C3Si5 (R3m), (11-20) surface, 7.9 Å film; PBE; work function: 4.7 eV